We ran PBE on TbNiGa [Pnma] and found that its ΔH_f is -0.64 eV atom⁻¹.

When TiCoH₆ [F-43m] is calculated with r²SCAN, the ΔH_f is -0.12 eV atom⁻¹.

We ran PBEsol on CsBF4 [Pnma] and found that its ΔH_f is -3.07 eV atom⁻¹. In experiments on it, the formation enthalpy is -1887.8 kJ/mol, or -3.261 eV/atom (298 K).

We ran HSE06 on Ca₂AuBi [Fm-3m] and found that its calculated band gap is 0.00 eV.